- (001)-oriented anatase TiO$_{2}$ after surface hydroxylation (4.7 × 10¹⁴ terminal OH groups/cm²), surface Ti atom (bonded to 5 O, and to N of the adsorbate; 1.6 Å below the adsorbate-free surface's top heavy atom; one of 2 alike) beside intact adsorbed N2H4, coverage 0.78 per nm²: HSE06 ΔSCF on r²SCAN+rVV10 geometries (remark: the real surface's full reconstruction is left out; less sure for a transition metal in a compound) core-level Ti 2p3/2 binding-energy shift (relative to the substrate's own line) -0.17 eV
- bare TiN (100) substrate, surface Ti atom (bonded to H and 5 N; 0.1 Å below the adsorbate-free surface's top heavy atom; one of 3 alike) beside the adsorbed product of the step SiH3* → SiH2* + H* (earlier: SiH3(NiPr2) dissociates at its bond to NiPr2), coverage 0.86 per nm²: r²SCAN ΔSCF on r²SCAN+rVV10 geometries (remark: its lab check passed, but had no case like this; the product may have lower forms) core-level Ti 2p3/2 binding-energy shift (relative to the substrate's own line) 0.08 eV, initial-state part of the Ti 2p3/2 shift (relative to the substrate's own line) 0.14 eV, final-state (screening) part of the Ti 2p3/2 shift (relative to the substrate's own line) -0.06 eV
- clean C54-TiSi$_{2}$(001) slab, surface Ti atom (bonded to 8 Si, and to Cl of the adsorbate; 0.1 Å above the adsorbate-free surface's top heavy atom; one of 2 alike) beside intact adsorbed WCl5, coverage 0.64 per nm²: PBEsol ΔSCF on r²SCAN+rVV10 geometries (remark: its lab check passed, but had no case like this; the thin slab distorts; the surface is metastable, as it has a lower form; at best metastable, as a reacted form is lower) core-level Ti 2p3/2 binding-energy shift (relative to the substrate's own line) 0.64 eV
- pristine ruthenium (0001) substrate, Ti atom (bonded to 4 I, and to Ru of the surface) of intact adsorbed TiI4, coverage 0.99 per nm²: r²SCAN ΔSCF on r²SCAN+rVV10 geometries (remark: not checked against measurements; partly dissociated, with a bond stretched by over 18%; at best metastable, as a reacted form is lower; less sure for a transition metal in a compound) core-level Ti 2p3/2 binding-energy shift (relative to Ti bonded to 4 I in gaseous titanium tetraiodide, after adding the adsorbate-free surface's work function) -3.79 eV, initial-state part of the Ti 2p3/2 shift (relative to Ti bonded to 4 I in gaseous titanium tetraiodide, after adding the adsorbate-free surface's work function) -1.12 eV, final-state (screening) part of the Ti 2p3/2 shift (relative to Ti bonded to 4 I in gaseous titanium tetraiodide, after adding the adsorbate-free surface's work function) -2.67 eV